DFT results

Q: What does MACE-MPA-0 (machine-learned potential) give for In₂Cu₃Pd₂ (#12)?
A: The lowest Γ-point phonon frequency excluding acoustic modes (imaginary reported as negative) is 59.53 cm⁻¹.

Task: estimate the hybrid DFT (HSE06) result for Pb₃Si₃N₈ (#174) (biaxially strained by +1.6% in the (0001) plane).
Answer: calculated lowest direct band-gap energy E_dir 1.113 eV, total energy per atom referenced to zero strain 5.422 meV atom⁻¹ and mean biaxial stress (tension positive) 4.092 GPa

Q: What does DFT (PBEsol) give for ordered Cs₁.₅K₁.₅Sb (#166)?
A: The volume is 54.4 Å^3/atom.

Task: estimate the DFT (r2SCAN) result for TaScN₂O (#69).
Answer: volume 11.7 Å^3/atom

Q: What does DFT (PBEsol) give for AgV₃ (#221)?
A: The volume is 14.0 Å^3/atom.

Task: estimate the DFT (r2SCAN) result for GaAlNi₃Ta (#51).
Answer: mean density of states in a window of roughly ±0.4 eV centred on EF 0.650 states/eV per atom and energy relative to the ordered Pmmm structure 1.186 meV atom⁻¹

Task: estimate the DFT (LDA) result for CuFeBi (P4/nmm) (+0.8% uniaxial strain along [001]).
Answer: volume 16.2 Å^3/atom

Task: estimate the DFT (r2SCAN) result for Cr₃Pb₂As₂O₂ (#119) (-3% (001) biaxial strain, out-of-plane dimension fixed) (remark: doubtful: it relaxed to a cell whose proportions differ from the given one's by over 8%).
Answer: calculated Eg 0.00 eV